Calculated properties

amorphous HfO<sub>2</sub> surface with an OH density of 6.7 nm⁻², reaction O-H* + HfCpCl3 → O-HfCl3* + CpH (HfCpCl3 = trichloro(cyclopentadienyl)hafnium) at a full inhibitor layer of acetylacetone (enol) (bound by Hacac + OH* → C5H7O2* + H2O; 3.3 per nm²), less one molecule per cell,, 1.19 nm² supercell | r2SCAN+rVV10 (remark: one patch of a glass that a learned potential made) | transition-state Bader charge of the reacting O atom -1.31 e | transition-state Bader charge of the reacting H atom 0.41 e | transition-state Bader charge of the reacting Hf atom 2.52 e | transition-state Bader charge of the reacting C atom -0.19 e
methylated amorphous SiO2 (a model of SiOCH), with 2.8 Si-CH3 and 1.4 OH per nm², (1,3-cyclohexadiene)(methylcyclopentadienyl)iridium adsorbed, 1.45 nm² cell | optB88-vdW//r2SCAN+rVV10 (remark: not checked against measurements; one patch of a glass that a learned potential made; the slab may have a lower form) | molecular ΔE<sub>ads</sub> (negative for binding) -0.97 eV
W(110)-(2×1)-O (0.5 ML, threefold hollow sites), full inhibitor layer of aniline (bound by aniline → C6H6N* + ½ H2), in-plane cell area 1.70 nm², areal density of 3.5 molecules/nm² | r2SCAN+rVV10 (remark: this method missed its lab check on layers' densities and losses) | reaction energy per molecule, averaged over the layer -1.35 eV
bare TiN(100), reaction LaCp3 → La(C5H5)2* + C5H5* (LaCp3 = tris(cyclopentadienyl)lanthanum), 1.16 nm² cell | rev-vdW-DF2//r2SCAN+rVV10 (remark: r2SCAN+rVV10 missed its lab check on barriers; crowded by its periodic images; the path was followed in a higher electronic state) | energy barrier with respect to the adsorbed state 0.48 eV | E<sub>TS</sub> relative to the separated reactants -0.53 eV
bare Cu(111) slab, reaction RuCpEt(CO)2 → Ru(C5H5)(CO)2* + Et* (RuCpEt(CO)2 = dicarbonyl(cyclopentadienyl)(ethyl)ruthenium), 0.88 nm² supercell | r2SCAN+rVV10 (remark: the saddle may be that of another motion) | ZPE correction to the transition-state energy, relative to the separated reactants -0.11 eV
bare Ru(0001) slab, dimethylbis(methylcyclopentadienyl)hafnium adsorbed on a full inhibitor layer of butanethiol (bound by BuSH → C4H9S* + ½ H2; 5.7 per nm²), 1.57 nm² supercell | r2SCAN+rVV10 (remark: not checked against measurements) | molecular ΔE<sub>ads</sub> (negative for binding) -0.60 eV
a-Si<sub>3</sub>N<sub>4</sub> with 4.3 NH<sub>2</sub>/nm² and 4.3 NH/nm², reaction N-H* + HfCl4 → N-HfCl3* + HCl at a full inhibitor layer of phenol (bound by phenol → C6H5O* + H*; 1.7 per nm²), 1.16 nm² supercell | r2SCAN+rVV10 (remark: not checked against measurements; its edge-sharing tetrahedra may be unusually reactive; one patch of a glass that a learned potential made; the slab has a lower form) | E<sub>TS</sub> relative to the separated reactants -1.31 eV | energy barrier with respect to the adsorbed state 0.65 eV | increase in TS energy caused by the inhibitor, relative to the uninhibited surface, each at its best site -0.03 eV | reaction energy with the products still adsorbed, referenced to the separated reactants -2.01 eV | reaction energy from the separated reactants to the separated products -0.93 eV